{"formula": "monoclinic TiMgAg2S4", "sg": "C2/m, no. 12", "xc": "DFT-r2SCAN", "calculated density [g/cc]": 4.12, "energy above the convex hull of competing phases [meV per atom]": 57, "E_coh [eV/atom]": 3.96}
{"formula": "tetragonal CuNi5Te2", "sg": "I4/mmm, no. 139", "xc": "DFT-PBE", "calculated density [g/cc]": 7.63, "energy above the convex hull of competing phases [meV per atom]": 39, "E_coh [eV/atom]": 4.08, "Fermi-level density of states [per eV per atom]": 1.28}
{"formula": "Cs2CaCoO4", "sg": "P21/m", "xc": "r2SCAN+U", "calculated density [g/cc]": 4.51, "energy above the convex hull of competing phases [meV per atom]": 18}
{"formula": "CsI", "sg": "I4/mmm", "xc": "DFT-PBE", "calculated density [g/cc]": 2.30, "E_coh [eV/atom]": 2.54, "measured": "CsI (Pm-3m): density = 4.51 g/cm³ (298 K, unactivated), cohesive energy = 124.7 kcal/mol"}
{"formula": "K2RhF6", "sg": "P-3m1", "xc": "DFT-r2SCAN", "calculated density [g/cc]": 3.76, "energy above the convex hull of competing phases [meV per atom]": -81, "E_coh [eV/atom]": 3.84}
{"formula": "tetragonal ZnRaSbAs", "sg": "P4/nmm, no. 129", "xc": "DFT-r2SCAN", "calculated density [g/cc]": 7.00, "energy above the convex hull of competing phases [meV per atom]": 26, "E_coh [eV/atom]": 2.85, "Fermi-level density of states [per eV per atom]": 0.12}
{"formula": "KNaO2", "sg": "I4122", "xc": "DFT-r2SCAN", "calculated density [g/cc]": 2.11, "E_coh [eV/atom]": 2.83}
{"formula": "larnite (dicalcium silicate)", "xc": "DFT-r2SCAN", "calculated density [g/cc]": 3.33, "energy above the convex hull of competing phases [meV per atom]": 14, "E_coh [eV/atom]": 6.20, "measured": "density = 3.28 g/cm³ (monoclinic (belite))"}
{"formula": "ScRu2Sb", "sg": "Fm-3m", "xc": "r2SCAN+rVV10", "calculated density [g/cc]": 9.68, "E_coh [eV/atom]": 5.77, "Fermi-level density of states [per eV per atom]": 0.039}
{"formula": "orthorhombic TlNdSb2", "sg": "Pmmn, no. 59", "case": "non-spin-polarized", "xc": "r2SCAN+rVV10", "calculated density [g/cc]": 7.91, "Fermi-level density of states [per eV per atom]": 0.295}
{"formula": "rhombohedral bismuth orthoborate", "sg": "R3m, no. 160", "xc": "r2SCAN+D4", "calculated density [g/cc]": 7.35}
{"formula": "BaSiO2S", "sg": "P212121", "xc": "r2SCAN+rVV10", "calculated density [g/cc]": 3.79, "energy above the convex hull of competing phases [meV per atom]": 35, "E_coh [eV/atom]": 5.94}
{"formula": "trigonal silicon diarsenide", "sg": "P3m1, no. 156", "xc": "r2SCAN+rVV10", "calculated density [g/cc]": 4.42, "energy above the convex hull of competing phases [meV per atom]": 111, "E_coh [eV/atom]": 3.64, "Fermi-level density of states [per eV per atom]": 0.14, "measured": "SiAs2 (Pbam): density = 4.3 g/cm³"}
{"formula": "cubic ZnCuLiSi", "sg": "F-43m, no. 216", "xc": "DFT-r2SCAN", "calculated density [g/cc]": 5.37, "energy above the convex hull of competing phases [meV per atom]": 109, "E_coh [eV/atom]": 3.00, "Fermi-level density of states [per eV per atom]": 0.14}
{"formula": "MnFeCo2", "sg": "Fm-3m", "xc": "DFT-r2SCAN", "calculated density [g/cc]": 8.26, "E_coh [eV/atom]": 4.54, "Fermi-level density of states [per eV per atom]": 0.39}
{"formula": "monoclinic strontium nickelate", "sg": "C2/m, no. 12", "xc": "r2SCAN+U", "calculated density [g/cc]": 5.40, "energy above the convex hull of competing phases [meV per atom]": -37}
{"formula": "hexagonal ZnTaTi2C2", "sg": "P63/mmc, no. 194", "xc": "DFT-r2SCAN", "calculated density [g/cc]": 7.85, "Fermi-level density of states [per eV per atom]": 0.443}
{"formula": "rhombohedral AlScCO", "sg": "R-3m, no. 166", "xc": "DFT-r2SCAN", "calculated density [g/cc]": 3.58, "energy above the convex hull of competing phases [meV per atom]": 15, "E_coh [eV/atom]": 6.43}
{"formula": "TlVF3", "sg": "P63/mmc", "xc": "r2SCAN+rVV10", "calculated density [g/cc]": 6.64, "energy above the convex hull of competing phases [meV per atom]": 108, "E_coh [eV/atom]": 4.55}
{"formula": "cubic InBa2Li", "sg": "Fm-3m, no. 225", "xc": "DFT-r2SCAN", "calculated density [g/cc]": 4.13, "E_coh [eV/atom]": 2.31}
{"formula": "orthorhombic FeMn3O8", "sg": "Cmmm, no. 65", "xc": "r2SCAN+U", "calculated density [g/cc]": 5.11, "Fermi-level density of states [per eV per atom]": 0.181}
{"formula": "InNaSi2O6 clinopyroxene", "xc": "DFT-PBE", "calculated density [g/cc]": 3.97, "energy above the convex hull of competing phases [meV per atom]": -14, "E_coh [eV/atom]": 5.49, "measured": "density = 4.13 g/cm³ (pyroxene, calculated from X-ray cell)"}
{"formula": "cubic PtCa", "sg": "F-43m, no. 216", "xc": "DFT-PBE", "calculated density [g/cc]": 5.75, "E_coh [eV/atom]": 3.96}
{"formula": "hexagonal cesium dithionate", "sg": "P63mc, no. 186", "xc": "DFT-r2SCAN", "calculated density [g/cc]": 3.47, "energy above the convex hull of competing phases [meV per atom]": 18, "E_coh [eV/atom]": 4.22, "measured": "Cs2S2O6 (hexagonal K1_2, P6322): density = 3.49 g/cm³"}
{"formula": "orthorhombic AcLiS2", "sg": "P212121, no. 19", "xc": "DFT-r2SCAN", "calculated density [g/cc]": 4.50, "E_coh [eV/atom]": 4.80}
{"formula": "rhombohedral CrPdNaF6", "sg": "R3, no. 146", "xc": "r2SCAN+U", "calculated density [g/cc]": 4.02, "energy above the convex hull of competing phases [meV per atom]": 42}
{"formula": "monoclinic Te6ICl2", "sg": "Cm, no. 8", "xc": "r2SCAN+rVV10", "calculated density [g/cc]": 5.18, "energy above the convex hull of competing phases [meV per atom]": 43, "E_coh [eV/atom]": 2.34}
{"formula": "cubic NbCo3N4", "sg": "P-43m, no. 215", "xc": "DFT-r2SCAN", "calculated density [g/cc]": 6.06, "energy above the convex hull of competing phases [meV per atom]": 133, "E_coh [eV/atom]": 5.20, "Fermi-level density of states [per eV per atom]": 0.19}
{"formula": "orthorhombic WLiNaCl6", "sg": "Pmmm, no. 47", "xc": "r2SCAN+rVV10", "calculated density [g/cc]": 3.01, "energy above the convex hull of competing phases [meV per atom]": 224, "E_coh [eV/atom]": 3.46}
{"formula": "K2CuMnBr6", "sg": "P4/mbm", "xc": "r2SCAN+U+rVV10", "calculated density [g/cc]": 4.12, "Fermi-level density of states [per eV per atom]": 0.191}
{"formula": "LuAu2Sn", "sg": "Fm-3m", "xc": "DFT-r2SCAN", "calculated density [g/cc]": 13.81, "energy above the convex hull of competing phases [meV per atom]": 78, "E_coh [eV/atom]": 4.24, "Fermi-level density of states [per eV per atom]": 0.30}
{"formula": "monoclinic Fe4Na3O8", "sg": "C2/m, no. 12", "xc": "r2SCAN+U", "calculated density [g/cc]": 4.15, "energy above the convex hull of competing phases [meV per atom]": 31}